Computed values

An O atom (bonded to 4 In at 2.15 to 2.22 Å) (the 2nd highest in coupling of 3 such) in amorphous oxide with a metal composition of In:Ga:Zn = 5:1:3 (quenched sample no. 1, free of defects) was studied in r2SCAN with semicore states (remark: such values missed their lab check; a learned potential made the glass), where its quadrupole coupling C_Q of ¹⁷O equals -2.07 MHz.
The reaction B2H6(g) → BH3* + BH3* (dissociative adsorption; the two halves go to opposite ends of two neighbouring dimers) at whichever two nearby dimer atoms give the lowest path (bare Si and bare Si) on clean Si(001)-(2×1) (2.36 nm² surface cell) was studied in r2SCAN+rVV10, where its zero-point correction to the activation barrier (from an intermediate) equals -0.10 eV, its zero-point correction to the transition-state energy (relative to the separated reactants) equals -0.12 eV, its zero-point correction to the adsorption energy before reaction equals 0.01 eV and its zero-point correction to the reaction energy (from the separated reactants to the product) equals -0.11 eV.
Within HSE06 on r2SCAN+rVV10 geometries, polar orthorhombic (Pca21) ZrO₂ with Be on 3.12% of the cation sites and compensating vacancies on 1.56% of the O sites ((001) film, in-plane biaxial strain -2%, a single quasi-random Zr₃₁BeO₆₃ configuration) (remark: not checked against measurements) is found to have a computed band gap (counting any defect levels) of 5.19 eV.
Within HSE06, Ta incorporated on the Hf sublattice (Ta_Hf) in monoclinic hafnium oxide (M_tot = 1 μ_B at q = 0, M_tot = 2 μ_B at q = -1) (remark: such barriers missed their lab check, and real ones can be far lower) is found to have a classical capture barrier from the configuration-coordinate curves (electron capture at charge 0) of 0.02 eV and a Marcus capture barrier (electron capture at charge 0) of 0.02 eV.
An In atom (bonded to 6 O at 2.07 to 2.42 Å) in amorphous oxide with a metal composition of In:Ga:Zn = 2:1:1 (quenched sample no. 6, free of defects) was studied in LAK on r2SCAN geometries (remark: such values missed their lab check, which had only other elements; a learned potential made the glass), where its quadrupole coupling C_Q of ¹¹⁵In equals 307 MHz.
the aqueous oxidation of the Si-Si bond of Si(OH)3-SiH3 (a cluster model of silicon) by H2O2 (2 further explicit waters, etchant at 1 mol/L, multistep oxidation) was studied in LC-ωPBE-D3(BJ)/SMD//B3LYP-D4 (remark: this method missed its lab check; the change with temperature is unreliable), where its log10 of the Eyring rate per bond in s⁻¹ (80 °C, 1 mol/L of etchant) equals -5.5.
Within rev-vdW-DF2, the band of the bend of OH bonded to Si (the highest in wavenumber of 3 such; one mode per cell) at the reacting site after the step O-H* + SiMe3Cl → O-SiMe3* + HCl on amorphous SiO₂ surface carrying 4.1 × 10¹⁴ OH/cm² (cell area 1.5 nm²) (remark: not checked against measurements; one small patch, and a learned potential made the glass; the product may have lower forms) is found to have an infrared intensity (per cell, field normal to the surface) of 31 km/mol.
Within a collision-limit estimate on ωB97M(2)//PBE0-D3(BJ), the gas-phase reaction AlMeCl2(NCMe) → AlMeCl2 + MeCN (NCMe: acetonitrile) (remark: not checked against measurements) is found to have a log10 of an upper bound on the high-pressure rate constant in s⁻¹ (200 °C) of 6.3, a log10 of an upper bound on the high-pressure rate constant in s⁻¹ (300 °C) of 8.2 and a log10 of an upper bound on the high-pressure rate constant in s⁻¹ (400 °C) of 9.5.
SiHMe3 adsorbed on a free monolayer of MoS2 (not dissociated, surface concentration 0.72E14 cm-2) was studied in r2SCAN+rVV10, where its shortest nonbonded distance from adsorbate H to surface S equals 2.97 Å.
Within transition-state theory on r2SCAN-D4//PBE0-D3(BJ) with Lindemann falloff, the gas-phase reaction Al(C2H5)2Cp → AlH(C2H5)Cp + C2H4 (remark: the same calculation in ωB97M-V missed its lab check on main-group rates) is found to have a log10 of the rate constant in s⁻¹ (300 °C, in 100 Pa of N2) of -0.4.
one K atom on free-standing monolayer 1H-WS2 with two neighbouring S vacancies in the upper face was studied in r2SCAN+rVV10 (remark: not checked against measurements), where its barrier to pass through the sheet from where it lands (from above) equals 9.78 eV and its barrier to pass through the sheet from where it lands (from below) equals 9.97 eV.
Within r2SCAN, a single interstitial Ir atom in a-Hf₄₁Si₁₁N₄₈ (relaxed from the largest voids, site-averaged) (remark: a learned potential made the glass) is found to have a Bader charge of Ir (at the easiest hop's saddle) of -1.55 e, a Bader volume of Ir (at the easiest hop's saddle) of 25.2 Å³, a magnetic moment of Ir (at the easiest hop's saddle) of 0.0 μB and a distance from Ir to its nearest atom (at the easiest hop's saddle) of 2.18 Å.
A vacancy of La next to a vacancy of O in rhombohedral LaAlO3 in R-3c (charge -1) was studied in r2SCAN, where its Bader charge of O (mean over 2 atoms 3.5 Å from the defect's centre) equals -1.55 e, its Bader charge of O (mean over 2 atoms 3.6 Å from the defect's centre) equals -1.55 e, its Bader charge of La (one atom 4.2 Å from the defect's centre) equals 2.14 e, its Bader charge of Al (one atom 4.3 Å from the defect's centre) equals 2.52 e and its Bader charge of La (one atom 6.6 Å from the defect's centre) equals 2.14 e.
Within HSE06 ΔSCF on r2SCAN geometries, an In atom (with a share of the trapped electrons; neighbours O at 2.15, 2.18, 2.27, 2.31 and 2.39 Å; nearest metal In at 2.83 Å; 2.74 Å from the defect) at interstitial H (charge -1; as a hydroxyl; nearest metals Ga at 2.4 Å, In at 2.6 Å, In at 2.7 Å, In at 3.2 Å and In at 3.2 Å) in amorphous oxide with a metal composition of In:Ga:Zn = 2:2:1 (remark: not checked against measurements; a learned potential made the glass; metals trap two of the electrons, and in HSE06 such forms are almost never as stable as charge +1; includes a lasting rearrangement of the glass; without the cell's charged background, about 0.2 eV higher per unit of positive charge) is found to have a core-level In 3d binding-energy shift (relative to its element's mean in the defect-free film) of -0.46 eV.
CH₃OH adsorbed on Mo(110) with a precoverage of 2.7 CH₂CHCH₂ nm⁻² (surface cell area 1.12 nm²) was studied in RPBE//rev-vdW-DF2 (remark: the same calculation in rev-vdW-DF2 missed its lab check on clean surfaces), where its adsorption energy (negative if bound) equals 0.03 eV and its change in adsorption energy from the clean surface (positive if weaker) equals 0.30 eV.
An In atom (with a share of the trapped electrons; neighbours O at 2.15, 2.19, 2.33 and 2.42 Å; nearest metal Zn at 2.72 Å; 2.77 Å from the defect) at an O vacancy holding one H (charge -1; as H on metal; the missing O was bonded to 2 In and 2 Ga; nearest metals Ga at 2.1 Å, In at 2.4 Å, Ga at 2.4 Å, In at 2.8 Å and In at 3.2 Å) in amorphous InGaZnO₄ cooled from the melt at 270 K/ps was studied in HSE06 ΔSCF on r2SCAN geometries (remark: not checked against measurements; a learned potential made the glass; it may ionize in a larger cell; metals trap two of the electrons, and in HSE06 such forms are almost never as stable as charge +1; includes a lasting rearrangement of the glass; without the cell's charged background, about 0.2 eV higher per unit of positive charge), where its core-level In 3d binding-energy shift (relative to its element's mean in the defect-free film) equals -0.65 eV.
Within HSE06, Bi incorporated on the Ga sublattice (Bi_Ga) in β-gallium oxide in C2/m, monoclinic (minimum-energy configuration at every charge state) (remark: not checked against measurements) is found to have a transition level above valence band (+1/0) of 2.08 eV, a pressure coefficient of the transition level's height above the valence band (+1/0) of 21 meV/GPa and a pressure coefficient of the transition level's depth below the conduction band (+1/0) of 25 meV/GPa.
Within RPBE ΔSCF on r2SCAN+rVV10 geometries, a C atom (in C8H21N2Si; bonded to N and 3 C; C-N 1.48 Å, C-C 1.52 to 1.53 Å) of reacted SiH2(NHtBu)2 (split into C8H21N2Si (on Co and Si) and H (on Co and Si)) on Si-terminated bare CoSi₂(111) surface (outermost trilayer Si-Co-Si) (coverage 0.91 × 10¹⁴ cm⁻²) (remark: not checked against measurements; other products may be lower; the hole is probably overscreened in this small cell; a charge-transfer final state, so the main line may lie higher) is found to have a core-level C 1s binding-energy shift (relative to C bonded to N and 3 C in gaseous SiH2(NHtBu)2, after adding the adsorbate-free surface's work function) of -0.08 eV.
Within PBEsol + a Boltzmann size-effect model, HfMo2 in Fd-3m (averaged over orientations, single crystal with fully diffuse surfaces) (remark: not checked against measurements; its bulk resistivity comes from a calculation that missed its lab check) is found to have a square-wire resistivity at 295 K (5 nm wide) of 34.3 μΩ cm, a square-wire resistivity at 295 K (10 nm wide) of 22.9 μΩ cm, a square-wire resistivity at 295 K (20 nm wide) of 17.2 μΩ cm and a square-wire resistivity at 295 K (50 nm wide) of 13.8 μΩ cm.
CH₃C(CH₂)CH₃ transfer from adsorbed Ta(CH₃C(CH₂)CH₃)F₄ to the Al-terminated Al₃Ta(110) surface to leave adsorbed TaF₄ was studied in harmonic transition-state theory on r2SCAN+rVV10//rev-vdW-DF2 (remark: the same calculation in rev-vdW-DF2 missed its lab check on barriers; the barrier may be too low, as DFT didn't follow the whole path), where its log10 of the forward rate constant in s⁻¹ (200 °C) equals 2.4, its log10 of the forward rate constant in s⁻¹ (300 °C) equals 4.3, its log10 of the forward rate constant in s⁻¹ (400 °C) equals 5.6 and its log10 of the backward rate constant in s⁻¹ (300 °C, per site at unit coverages) equals 4.3.
A Mg–vacancy defect pair (Mg_Zr–V_O) in monoclinic zirconia (charge 0, on the O site with 3 Zr at 2.05 to 2.16 Å, atom: Zr with 6 O at 2.04 to 2.23 Å, 2.3 Å from the defect) was studied in PBEsol ΔSCF on r2SCAN geometries (remark: such values missed their lab check, which had only other elements), where its core-level Zr 3d binding-energy shift (relative to the perfect crystal) equals 0.21 eV.
Within r2SCAN-D4/SMD//B3LYP-D4, Al–O bond cleavage by Cl⁻ in the aluminum silicate cluster model Al(OH)₂(H₂O)-OSi(OH)₃ in aqueous solution (3 additional explicit water molecules, 1 M etchant, pathway in which the metal first binds the incoming group) (remark: this method missed its lab check; the metal has fewer neighbors than in many solids, so may react far more easily than its film; the metal may hold too few waters; ωB97M-V's barriers on metals are below measured ones; forms with a further bridge, which can be much lower, were left out) is found to have a Gibbs energy barrier at 25 °C (largest rise from the reactants or any minimum reached first) of 59.3 kJ/mol and a log10 of the Eyring rate per bond in s⁻¹ (25 °C, 1 mol/L of etchant) of 2.4.
Within HSE06 (partly with r2SCAN force constants) + T-matrix and Boltzmann transport, As incorporated on the O sublattice (As_O) in wurtzite zinc oxide (charge state -1, free-carrier scattering neglected, defect concentration 1 × 10²⁰ cm⁻³) (remark: the same calculation in r2SCAN missed its lab check on dopants that give free carriers; the defect's scattering is probably a little low) is found to have a mean phonon-defect scattering rate from the force-constant change alone (1.5 THz) of 5.4 ns⁻¹, a mean phonon-defect scattering rate from the force-constant change alone (2 THz) of 31 ns⁻¹, a mean phonon-defect scattering rate from the force-constant change alone (3 THz) of 63 ns⁻¹ and a mean phonon-defect scattering rate from the force-constant change alone (4 THz) of 64 ns⁻¹.
the gas-phase dissociative ionization e⁻ + AlH2(OiPr) → AlH2⁺ + OiPr + 2 e⁻ was studied in CCSD(T)//ωB97X-D3(BJ) (remark: not checked against measurements), where its thermochemical threshold energy at 0 K equals 12.19 eV.
The reaction O-H* + Ru(tmm)(CO)3 → O-Ru(CO)3(tmm·H)* (Ru(tmm)(CO)3 = tricarbonyl(trimethylenemethane)ruthenium) at a full inhibitor layer of butanethiol (bound by BuSH + OH* → C4H9S* + H2O; 3.1 per nm²), less one molecule per cell, on non-crystalline Ta₂O₅ with 4.7 surface OH groups per square nanometer (in-plane cell area 1.27 nm², pressure of the gas 10 Pa) was studied in transition-state theory on ωB97M-V//r2SCAN+rVV10 (remark: not checked against measurements; an unconfirmed saddle; one patch of a glass that a learned potential made; the product can fall back, so it assumes a further step that takes 1 s; the slab has a lower form; with estimated vibrations), where its log10 of the net rate per site in s⁻¹, ignoring competing reactions (150 °C) equals -1.7, its log10 of the net rate per site in s⁻¹, ignoring competing reactions (250 °C) equals -4.1 and its log10 of the net rate per site in s⁻¹, ignoring competing reactions (350 °C) equals -5.7.
Within ωB97X-D3(BJ), gaseous Ti(MeCp)I3⁻ (doublet, anion of: triiodo(methylcyclopentadienyl)titanium) is found to have a shortest Ti-C distance (center to ligand) of 2.309 Å, a longest Ti-C distance (center to ligand) of 2.379 Å, a shortest Ti-I distance (center to ligand) of 2.673 Å, a longest Ti-I distance (center to ligand) of 2.697 Å, a smallest I-Ti-I angle of 98 degrees and a largest I-Ti-I angle of 106 degrees.
Tricarbonyl(trimethylenemethane)ruthenium adsorbed on a full inhibitor layer of ethanethiol (bound by EtSH → C2H5S* + ½ H2; 6.1 per nm²), less one molecule per cell, on clean Cu(111) (1.48 nm² supercell) was studied in optB88-vdW//r2SCAN+rVV10 (remark: not checked against measurements), where its molecular adsorption energy (negative if bound) equals -0.70 eV.
F* on Si-terminated tetragonal MoSi₂(112) was studied in detailed balance with unit sticking on rev-vdW-DF2 (remark: this method missed its lab check on binding energies), where its log10 of the desorption rate constant in s⁻¹ (200 °C) equals -44.7, its log10 of the desorption rate constant in s⁻¹ (300 °C) equals -34.3 and its log10 of the desorption rate constant in s⁻¹ (400 °C) equals -27.1.
Within r2SCAN+rVV10, Zn and Ti co-doped wurtzite GaN (8.33% and 8.33% of cation sites, respectively) (σ = 0, single SQS configuration, Ga₄₀Zn₄Ti₄N₄₈) is found to have a mean Born effective charge of Ga (perpendicular to c) of 2.69 e, a mean Born effective charge of Ga (along c) of 2.82 e, a mean Born effective charge of Zn (perpendicular to c) of 1.89 e, a mean Born effective charge of Zn (along c) of 2.14 e, a mean Born effective charge of Ti (perpendicular to c) of 3.47 e and a mean Born effective charge of Ti (along c) of 4.05 e.
Within DD-PBE0 on HSE06 geometries, B on Si's site next to interstitial H in 4H-SiC in P63mc (4H polytype, charge -1, spin 1/2, on the hexagonal site of Si, about C3v symmetry, nucleus: Si with 4 C at 1.88 to 1.89 Å, 4.77 Å from the atom with the most spin, mean of 3 alike) (remark: the isotropic part lacks core polarization) is found to have an isotropic ²⁹Si hyperfine coupling a of -10.6 MHz and an axial ²⁹Si hyperfine coupling b (A∥ = a + 2b) of 0.09 MHz.
Within a collision-limit estimate on ωB97M(2)//PBE0-D3(BJ), the gas-phase reaction Pd(allyl)(hfac) → Pd(hfac) + allyl (hfac: hexafluoroacetylacetonato) (remark: not checked against measurements) is found to have a log10 of an upper bound on the high-pressure rate constant in s⁻¹ (200 °C) of -14.8, a log10 of an upper bound on the high-pressure rate constant in s⁻¹ (300 °C) of -8.7 and a log10 of an upper bound on the high-pressure rate constant in s⁻¹ (400 °C) of -4.4.
The reaction F* + H* → HF(g) (recombinative desorption) at the two atoms of one dimer (Si-F and Ge-H) on otherwise clean Si(001)-2×1 (2.36 nm² cell) was studied in transition-state theory on r2SCAN+rVV10 (remark: this method missed its lab check on barriers; the products lie above the transition state), where its log10 of the rate constant of crossing the barrier in s⁻¹ (400 °C) equals -4.4, its log10 of the rate constant of crossing the barrier in s⁻¹ (600 °C) equals -0.4, its log10 of the rate constant of crossing the barrier in s⁻¹ (800 °C) equals 2.2 and its log10 of the rate constant of crossing the barrier in s⁻¹ (1000 °C) equals 3.9.